DFT results

face-centered cubic Pd was studied in PBE, where its density of states within about 0.2 eV of the Fermi level equals 2.242 states/eV per atom and its mean Fermi velocity equals 2.797 10⁵ m/s.
a (001)-oriented rutile VO2 surface (4.2 Å thick film) was studied in PBEsol, where its density of states within about 0.2 eV of the Fermi level equals 0.365 states/eV per atom, its spin polarisation near the Fermi level equals 97.76 % and its largest spin moment on one atom equals 0.759 μB.
a (110)-oriented In2AgSn surface (P4/mmm) (9.4 Å thick film) was studied in PW91, where its density of states within about 0.2 eV of the Fermi level equals 0.565 states/eV per atom.
Within PBEsol, a (100)-oriented Ag2PdSn surface (Pmn21) (7.0 Å thick film) (remark: doubtful) is found to have a density of states within about 0.2 eV of the Fermi level of 0.475 states/eV per atom.
The (110) surface of MoRu (Pm-3m) (8.8 Å film) was studied in PBE (remark: doubtful: the cells may differ in a second way, such as a distortion that only some of them made, so their differences needn't come from the stated change), where its density of states within about 0.2 eV of the Fermi level equals 1.176 states/eV per atom.
The (110) surface of HgLi3 (Fm-3m) (4.6 Å film) was studied in PBE, where its density of states within about 0.2 eV of the Fermi level equals 0.554 states/eV per atom.
Within LDA, the (100) surface of Ti2SiGe (Pmn21) (5.5 Å film) is found to have a density of states within about 0.2 eV of the Fermi level of 0.603 states/eV per atom.
Within LDA (VWN), a sheet of CdI2-type FeBr2 (P-3m1) (1 layer) is found to have a density of states within about 0.2 eV of the Fermi level of 1.011 states/eV per atom, a spin polarisation near the Fermi level of -100 % and a largest spin moment on one atom of 3.453 μB.
Hf2TiN3 (I4/mmm) was studied in PBEsol, where its density of states within about 0.2 eV of the Fermi level equals 0.334 states/eV per atom.
Within PBE, a (001)-oriented HfCuGe surface (I4/mmm) (20.0 Å thick film) is found to have a density of states within about 0.2 eV of the Fermi level of 0.379 states/eV per atom.
a (110)-oriented PtNiAl2 surface (P4/mmm) (6.3 Å thick film) was studied in PBEsol, where its density of states within about 0.2 eV of the Fermi level equals 0.473 states/eV per atom.
The (0001) surface of RhPd2 (P-3m1) (6.7 Å film) was studied in PBE, where its density of states within about 0.2 eV of the Fermi level equals 2.130 states/eV per atom.
Within PBE, a (10-10)-oriented WMo2 surface (P-3m1) (15.4 Å thick film) is found to have a density of states within about 0.2 eV of the Fermi level of 0.639 states/eV per atom.
a (010)-oriented TiHf2NbC4 surface (C2/m) (7.9 Å thick film) was studied in PBE, where its density of states within about 0.2 eV of the Fermi level equals 0.325 states/eV per atom.
a (11-20)-oriented Zr2AlC MAX phase surface (6.6 Å thick film) was studied in PBE, where its density of states within about 0.2 eV of the Fermi level equals 0.654 states/eV per atom.
Within PBE, a (100)-oriented D022 NbAl3 surface (I4/mmm) (5.7 Å thick film) is found to have a density of states within about 0.2 eV of the Fermi level of 0.663 states/eV per atom.